{"compound": "an α-In2Se3-type monolayer of In2S3", "system": "at +1% biaxial strain, uniform polarization reversal at fixed lattice", "method": "DFT (LDA)", "remark": "not checked against measurements", "switching barrier [meV per 5-atom cell]": 35.21}
{"compound": "an α-In2Se3-type monolayer of In2Se3", "system": "uniform polarization reversal at fixed lattice", "method": "PBEsol in Quantum ESPRESSO on VASP's geometries", "remark": "not checked against measurements", "switching barrier [meV per 5-atom cell]": 40.99}
{"compound": "Ga₂Se₃ monolayer in the α-In₂Se₃ structural family", "system": "at +1% biaxial strain, uniform polarization reversal at fixed lattice", "method": "r2SCAN+rVV10", "remark": "not checked against measurements", "switching barrier [meV per 5-atom cell]": 30.80}
{"compound": "an α-In2Se3-type monolayer of Ga2S3", "system": "at -2% biaxial strain, uniform polarization reversal at fixed lattice", "method": "DFT (LDA)", "remark": "not checked against measurements", "switching barrier [meV per 5-atom cell]": 92.71}